Q: What does LAK on r2SCAN geometries give for an H atom (of a hydroxyl; nearest O at 1.044 and 1.43 Å; its O has Ga at 1.84 Å (which has 4 O), Ga at 1.94 Å (3 O)) at interstitial H (charge -1; as a hydroxyl; nearest metals Ga at 2.5 Å, Ga at 2.6 Å, Ga at 2.6 Å, Ga at 2.7 Å and Ga at 3.0 Å) in Ga₂O₃ in the amorphous phase (remark: such values missed their lab check, which had only other elements; a learned potential made the glass; metals trap two of the electrons, and in HSE06 such forms are almost never as stable as charge +1)?
A: The ²H quadrupole coupling constant C_Q is 0.112 MHz and the quadrupole asymmetry parameter η is 0.11.

Task: estimate the LAK on r2SCAN geometries result for an H atom (neighbours Zn at 1.63 Å (which has 3 O), Zn at 1.72 Å (3 O); nearest O at 2.85 and 2.87 Å) at an O vacancy holding two H (charge 0; as two H on metals; the missing O was bonded to 1 In, 1 Ga and 2 Zn; nearest metals Zn at 2.0 Å, Zn at 2.0 Å, Ga at 2.5 Å, In at 2.8 Å and Zn at 3.1 Å) in amorphous indium gallium zinc oxide with an atomic ratio of In:Ga:Zn = 2:1:2 (remark: such values missed their lab check, which had only other elements; a learned potential made the glass; includes a lasting rearrangement of the glass).
Answer: ²H quadrupole coupling constant C_Q 0.059 MHz and quadrupole asymmetry parameter η 0.57

Task: estimate the DFT (r2SCAN) result for an H atom (neighbours In at 1.71 Å (which has 3 O); nearest O at 3.06 and 3.21 Å) at an O vacancy holding two H (charge 0; as two H on metals; the missing O was bonded to 2 In and 1 Zn; nearest metals In at 2.1 Å, In at 2.5 Å, Zn at 2.5 Å, Zn at 2.6 Å and Zn at 3.7 Å) in low-density amorphous structure of InGaZnO₄ at 4.75 grams per cubic centimetre (remark: such values missed their lab check, which had only other elements; a learned potential made the glass).
Answer: ²H quadrupole coupling constant C_Q 0.063 MHz and quadrupole asymmetry parameter η 0.04

Task: estimate the DFT (r2SCAN) result for an H atom (neighbours In at 1.89 Å (which has 4 O), In at 1.93 Å (5 O); nearest O at 2.55 and 2.57 Å; H at 2.07 Å) at an O vacancy holding two H (charge 0; as two H on metals; the missing O was bonded to 2 In, 1 Ga and 1 Zn; nearest metals Ga at 2.2 Å, Zn at 2.2 Å, In at 2.2 Å, In at 2.3 Å and In at 3.6 Å) in amorphous indium gallium zinc oxide with an atomic ratio of In:Ga:Zn = 10:1:1 (remark: such values missed their lab check, which had only other elements; a learned potential made the glass).
Answer: ²H quadrupole coupling constant C_Q 0.041 MHz and quadrupole asymmetry parameter η 0.64